DFT results

* Re at the Σ11 (113)[1-10] symmetric tilt grain boundary in fcc Cu, one solute atom per 0.85 nm²: RPBE (remark: the same calculation in r2SCAN missed its lab check) E_seg,min (from a bulk Cu substitutional site, negative if bound) -0.03 eV